Calculated properties

Formula, Case, Theory, Remark, Result
"hydroxylated wurtzite ZnO(0001), with 5.6 bridging OH per nm²", "P atom (bonded to 3 H, and to Zn of the surface) of intact adsorbed PH3, coverage 0.92 per nm²", PBEsol ΔSCF on r2SCAN+rVV10 geometries, "its lab check passed, but had no case like this; the slab has an unscreened polarization field; the slab's own field lowers the top's lines by roughly 0.2 eV against the substrate's; a bond of the surface opens", "EB(P 2p3/2) (adsorbate-free surface E_vac = 0, calibrated to one experimental line) 135.07 eV"
clean (110)-oriented InP surface, "surface P atom (bonded to 3 In, and to Si of the adsorbate; 0.4 Å below the adsorbate-free surface's top heavy atom) beside reacted Si2Cl6 (split into Cl5Si2 (on P) and Cl (on In)), adsorbate coverage of 0.68 per nm²", HSE06 ΔSCF on r2SCAN+rVV10 geometries, "its lab check passed, but had no case like this; other products may be lower", "EB(P 2p3/2) (adsorbate-free surface E_vac = 0, calibrated to one experimental line) 133.96 eV; binding energy offset of the phosphorus 2p3/2 photoemission peak from the substrate's own peak 0.62 eV"
"bare, unpassivated NiSi(010) (space group No. 62, Pnma setting, b shortest)", "P atom (bonded to 3 Cl, and to 2 Si of the surface) of intact adsorbed PCl3, adsorbate coverage of 0.89 per nm²", RPBE ΔSCF on r2SCAN+rVV10 geometries, "its lab check passed, but had no case like this; the thin slab distorts; the surface is metastable, as it has a lower form; at best metastable, as a reacted form is lower", "P 2p3/2 BE (vs. EF, one-point calibration to experiment) 130.89 eV"
"(100)-oriented Si0.5Ge0.5 with a bare surface (tilted dimers, p(2×2) superstructure)", "P atom (bonded to 3 H, and to Si of the surface) of intact adsorbed PH3, adsorbate coverage of 0.82 per nm²", r2SCAN ΔSCF on r2SCAN+rVV10 geometries, "its lab check passed, but had no case like this; one random arrangement of the alloy", "EB(P 2p3/2) (adsorbate-free surface E_vac = 0, calibrated to one experimental line) 136.81 eV"